Calculated properties

Cs5InTe4 (P-42m) by r2SCAN+rVV10 → volume 60.2 Å³ per atom
Er4Fe2NiCuC4 (P42/mmc) by r2SCAN (remark: 4f moments left out) → net moment 0.00 μB per atom